Simulation summary

When Mn$_3$Pd$_2$Ni (space group Imma) is calculated with PET-OMat-S (machine-learned potential), the polycrystalline shear modulus in the Voigt-Reuss-Hill approximation is 39.71 GPa, the VRH Young's modulus is 107.1 GPa, the Hill-averaged Poisson ratio is 0.349, the longitudinal sound velocity v$_l$ (polycrystalline) is 4.485 km s⁻¹, the speed of sound (shear waves, polycrystal) is 2.161 km s⁻¹ and the Debye temperature derived from elastic moduli is 298.7 K.
When V$_3$Co$_2$Pt (space group P4/mmm) (cell parameters taken from V$_3$Rh$_2$Pt) is calculated with MACE-MPA-0 (machine-learned potential), the polycrystalline shear modulus in the Voigt-Reuss-Hill approximation is 68.15 GPa, the VRH Young's modulus is 175.4 GPa, the elastic tensor component C$_{11}$ is 256.0 GPa, the elastic tensor component C$_{12}$ is 50.12 GPa, the elastic tensor component C$_{13}$ is 92.39 GPa and the elastic tensor component C$_{33}$ is 259.3 GPa.
When Cd3Zn3S2Te4 (space group P3m1) is calculated with Stillinger-Weber (force field), the polycrystalline shear modulus in the Voigt-Reuss-Hill approximation is 24.00 GPa, the VRH Young's modulus is 62.83 GPa, the elastic tensor component C$_{11}$ is 85.07 GPa, the elastic tensor component C$_{12}$ is 39.90 GPa, the elastic tensor component C$_{13}$ is 36.88 GPa and the elastic tensor component C$_{33}$ is 96.87 GPa.
When CsKMg$_2$BiSb (space group Aem2) is calculated with PET-MAD-S 1.6 (machine-learned potential), the polycrystalline shear modulus in the Voigt-Reuss-Hill approximation is 12.46 GPa, the VRH Young's modulus is 30.30 GPa, the Hill-averaged Poisson ratio is 0.216, the longitudinal sound velocity v$_l$ (polycrystalline) is 2.828 km s⁻¹, the speed of sound (shear waves, polycrystal) is 1.703 km s⁻¹ and the Debye temperature derived from elastic moduli is 170.6 K.
When IrAsF$_6$ (space group R$\bar{3}$) is calculated with SevenNet-0 (machine-learned potential), the polycrystalline shear modulus in the Voigt-Reuss-Hill approximation is 19.96 GPa, the VRH Young's modulus is 48.86 GPa, the elastic tensor component C$_{11}$ is 47.03 GPa, the elastic tensor component C$_{12}$ is 4.12 GPa, the elastic tensor component C$_{13}$ is 32.28 GPa and the elastic tensor component C$_{33}$ is 79.55 GPa.
We ran PBEsol on BaZrTi$_2$O$_7$ (space group C2) and found that its polycrystalline shear modulus in the Voigt-Reuss-Hill approximation is 37.00 GPa, its VRH Young's modulus is 98.03 GPa, its Hill-averaged Poisson ratio is 0.325, its longitudinal sound velocity v$_l$ (polycrystalline) is 5.721 km s⁻¹ and its speed of sound (shear waves, polycrystal) is 2.915 km s⁻¹.
When Sc$_4$InN$_5$ (space group I4/m) is calculated with MACE-MPA-0 (machine-learned potential), the polycrystalline shear modulus in the Voigt-Reuss-Hill approximation is 139.1 GPa, the VRH Young's modulus is 333.3 GPa, the elastic tensor component C$_{11}$ is 356.3 GPa, the elastic tensor component C$_{12}$ is 94.59 GPa, the elastic tensor component C$_{13}$ is 101.3 GPa and the elastic tensor component C$_{33}$ is 349.0 GPa.
When Co2BiO6 (space group P-31m) is calculated with PET-OMat-S (machine-learned potential), the polycrystalline shear modulus in the Voigt-Reuss-Hill approximation is 72.30 GPa, the VRH Young's modulus is 181.4 GPa, the elastic tensor component C$_{11}$ is 257.1 GPa, the elastic tensor component C$_{12}$ is 101.2 GPa, the elastic tensor component C$_{13}$ is 75.31 GPa and the elastic tensor component C$_{33}$ is 146.0 GPa.
When MgFePdPt (space group Pmma) (Pmma order with 75% unlike pairs) is calculated with PET-OMat-S (machine-learned potential), the polycrystalline shear modulus in the Voigt-Reuss-Hill approximation is 55.03 GPa, the VRH Young's modulus is 145.9 GPa, the Γ-point frequency of the computational cell's topmost phonon branch is 354.9 cm-1, the energy difference ΔE with respect to the Pmmm ordered configuration is -3.945 meV/atom, the Hill-averaged Poisson ratio is 0.326 and the longitudinal sound velocity v$_l$ (polycrystalline) is 4.493 km s⁻¹.
When SnGe3C2 (space group P3m1) is calculated with PET-OMat-S (machine-learned potential), the polycrystalline shear modulus in the Voigt-Reuss-Hill approximation is 52.64 GPa, the VRH Young's modulus is 131.6 GPa, the elastic tensor component C$_{11}$ is 151.7 GPa, the elastic tensor component C$_{12}$ is 52.58 GPa, the elastic tensor component C$_{13}$ is 46.80 GPa and the elastic tensor component C$_{33}$ is 198.7 GPa.
When InGa$_2$B$_2$As$_5$ (space group R3m) is calculated with MACE-MPA-0 (machine-learned potential), the polycrystalline shear modulus in the Voigt-Reuss-Hill approximation is 28.52 GPa, the VRH Young's modulus is 74.96 GPa, the elastic tensor component C$_{11}$ is 104.4 GPa, the elastic tensor component C$_{12}$ is 46.87 GPa, the elastic tensor component C$_{13}$ is 44.90 GPa and the elastic tensor component C$_{33}$ is 124.1 GPa.
As measured, Ar (Fm-3m) has a shear modulus of 1 GPa (solid, 76.8 K, Hill average of single-crystal elastic constants), a Young's modulus of 3.5 GPa (solid, 0 K), a C11 of 4.24 GPa (fcc, 10 K), a C12 of 1.83 GPa (solid, single crystal, extrapolated to 0 K) and a C44 of 2 GPa (fcc, adiabatic, low temperature). When face-centered cubic Ar is calculated with rVV10, the polycrystalline shear modulus in the Voigt-Reuss-Hill approximation is 2.35 GPa, the VRH Young's modulus is 6.02 GPa, the elastic tensor component C$_{11}$ is 6.35 GPa, the elastic tensor component C$_{12}$ is 3.79 GPa and the elastic tensor component C$_{44}$ is 3.52 GPa.
When NbCoNiAl (space group F$\bar{4}$3m) is calculated with LDA (remark: doubtful), the polycrystalline shear modulus in the Voigt-Reuss-Hill approximation is 40.45 GPa, the VRH Young's modulus is 114.4 GPa, the elastic tensor component C$_{11}$ is 256.0 GPa, the elastic tensor component C$_{12}$ is 205.2 GPa, the elastic tensor component C$_{44}$ is 55.31 GPa and the Hill-averaged Poisson ratio is 0.414.
When FeCo$_2$Pt$_4$Ni (space group P2/m) is calculated with EAM (force field), the polycrystalline shear modulus in the Voigt-Reuss-Hill approximation is 60.59 GPa, the VRH Young's modulus is 166.7 GPa, the Hill-averaged Poisson ratio is 0.376, the longitudinal sound velocity v$_l$ (polycrystalline) is 4.304 km s⁻¹, the speed of sound (shear waves, polycrystal) is 1.920 km s⁻¹ and the Debye temperature derived from elastic moduli is 275.8 K.
When CdHgZnTe$_3$ (space group P3m1) is calculated with r²SCAN, the polycrystalline shear modulus in the Voigt-Reuss-Hill approximation is 16.46 GPa, the VRH Young's modulus is 43.77 GPa, the elastic tensor component C$_{11}$ is 67.00 GPa, the elastic tensor component C$_{12}$ is 30.44 GPa and the elastic tensor component C$_{13}$ is 28.13 GPa.
We ran PET-OMat-S (machine-learned potential) on La$_2$RhPdB$_2$N$_2$ (space group C222) and found that its polycrystalline shear modulus in the Voigt-Reuss-Hill approximation is 62.84 GPa, its VRH Young's modulus is 165.1 GPa, its Γ-point frequency of the computational cell's topmost phonon branch is 1008 cm-1, its energy difference ΔE with respect to the P$\bar{4}$m2 ordered configuration is -5.426 meV/atom, its Hill-averaged Poisson ratio is 0.314 and its longitudinal sound velocity v$_l$ (polycrystalline) is 5.461 km s⁻¹.